cubic SnCa<sub>6</sub>SiO<sub>2</sub> in Fm-3m, No. 225 / PBEsol+D3(BJ) (remark: doubtful: it includes the strain energy of another functional's geometry) / ΔE<sub>mix</sub> vs. Imma Ca<sub>3</sub>SiO and Imma Ca<sub>3</sub>SnO 5.790 meV atom⁻¹